DFT results

1. VHfO₄ [C2/m, #12]: r2SCAN+U cv at 298 K 0.380 J g⁻¹ K⁻¹
2. SrCs₄I₆ [R-3c, #167]: r2SCAN+rVV10 cv at 298 K 0.197 J g⁻¹ K⁻¹
3. BaCrF5 [P212121]: r2SCAN+U cv at 298 K 0.516 J g⁻¹ K⁻¹
4. LuTa3O9 [Pnma]: r²SCAN cv at 298 K 0.280 J g⁻¹ K⁻¹
5. FeNiAgF₆ [P-31c, #163]: r2SCAN+U cv at 298 K 0.571 J g⁻¹ K⁻¹
6. B1 SrO: r²SCAN cv at 298 K 0.432 J g⁻¹ K⁻¹
7. double perovskite Sc₂MnNiO₆: r2SCAN+U cv at 298 K 0.620 J g⁻¹ K⁻¹
8. Zn₂SrK₂O₄ [C2/m, #12]: r²SCAN cv at 298 K 0.543 J g⁻¹ K⁻¹
9. AgGaSiS4 [I-4]: r²SCAN cv at 298 K 0.453 J g⁻¹ K⁻¹
10. MgMnV(PO4)2F2 [P-1]: r2SCAN+U cv at 298 K 0.715 J g⁻¹ K⁻¹
11. CoSO₄F [P-1, #2]: r2SCAN+U cv at 298 K 0.677 J g⁻¹ K⁻¹
12. MgMnB2O5 [P-1]: r2SCAN+U cv at 298 K 0.776 J g⁻¹ K⁻¹
13. In₄ZnP₄S [R3m, #160]: r2SCAN+rVV10 cv at 298 K 0.331 J g⁻¹ K⁻¹
14. PbSb2O6-type CaSb2O6 [P-31m]: r²SCAN cv at 298 K 0.433 J g⁻¹ K⁻¹
15. PtAg₃F₇ [Cm, #8]: r²SCAN cv at 298 K 0.368 J g⁻¹ K⁻¹
16. epsilon-ZnO₂H₂: r²SCAN cv at 298 K 0.687 J g⁻¹ K⁻¹
17. langasite-type TaAl₃Ca₃Si₂O₁₄: r²SCAN cv at 298 K 0.593 J g⁻¹ K⁻¹
18. Ca₄GeSe₅ [I4, #79]: r2SCAN+rVV10 cv at 298 K 0.380 J g⁻¹ K⁻¹
19. Co2Te3O8 [C2/c]: r2SCAN+U cv at 298 K 0.403 J g⁻¹ K⁻¹
20. Mn2VO3(PO4) [Cm]: r2SCAN+U cv at 298 K 0.640 J g⁻¹ K⁻¹
21. BaSn2O3 [C2]: r²SCAN cv at 298 K 0.304 J g⁻¹ K⁻¹
22. MgAgF₃ [Pnma, #62]: r²SCAN cv at 298 K 0.570 J g⁻¹ K⁻¹
23. ZnMgSi₂As₄ [I-4, #82]: r²SCAN cv at 298 K 0.399 J g⁻¹ K⁻¹
24. Sr₆CdHfB₆O₁₈ [R-3, #148]: r²SCAN cv at 298 K 0.468 J g⁻¹ K⁻¹